First-principles data

Formula; System; Functional; Remark; Adsorption energy for molecular (undissociated) adsorption, negative if favourable [eV]
2×1 reconstruction of the Si₀.₅Ge₀.₅ (100) surface terminated with one chlorine per dimerized atom; PH3 adsorbed, 1.22 nm² cell; ωB97M-V//r²SCAN+rVV10; "not checked against measurements; one random arrangement of the alloy"; -0.17
bare Ru(0001); "HfCl4 adsorbed on a full inhibitor layer of CF3C2H4SH (bound by CF3C2H4SH → C3H4SF3* + ½ H2; 5.7 per nm²), less one molecule per cell,, 1.57 nm² cell"; optB88-vdW//r²SCAN+rVV10; "not checked against measurements; the reference layer relaxed to a lower form"; -0.49
TiN(111) surface with a full O monolayer at bulk-continuation N sites, one in three O present as O-H; bis(tert-butylimido)bis(dimethylamido)molybdenum adsorbed, 1.62 nm² cell; optB88-vdW//r²SCAN+rVV10; not checked against measurements; -1.54
amorphous HfO₂ surface with an OH density of 6.7 nm⁻²; "Hf(NO3)4 adsorbed on a full inhibitor layer of (dimethylamino)trimethylsilane (bound by SiMe3(NMe2) + H* → SiC3H9* + C2H7N; 2.5 per nm²), less one molecule per cell,, 1.19 nm² cell"; r²SCAN+rVV10; "not checked against measurements; one patch of a glass that a learned potential made"; -2.27
bare Cu(110); "MoCl5 adsorbed on a full inhibitor layer of (dimethylamino)trimethylsilane (bound by SiMe3(NMe2) → SiC5H14N* + ½ H2; 1.9 per nm²), 1.08 nm² cell"; r²SCAN+rVV10; "not checked against measurements; the inhibitors move aside, over an unknown barrier"; -3.89
4H-SiC(0001) with 1 ML of H (one atop each surface Si); methoxo(methyl)bis(methylcyclopentadienyl)hafnium adsorbed, 0.98 nm² cell; optB88-vdW//r²SCAN+rVV10; "not checked against measurements; on the hexagonally stacked one of this polytype's two terraces"; -0.85
amorphous Si3N4 with 4.3 NH2 and 4.3 NH per nm²; dicobalt hexacarbonyl tert-butylacetylene adsorbed, 1.16 nm² cell; r²SCAN+rVV10; "not checked against measurements; a lower, reacted state exists; one patch of a glass that a learned potential made; the slab has a lower form"; -0.97
W(110) (clean surface); "HfCl4 adsorbed on a full inhibitor layer of phenol (bound by phenol → C6H5O* + ½ H2; 2.7 per nm²), less one molecule per cell,, 1.48 nm² cell"; optB88-vdW//r²SCAN+rVV10; not checked against measurements; -2.27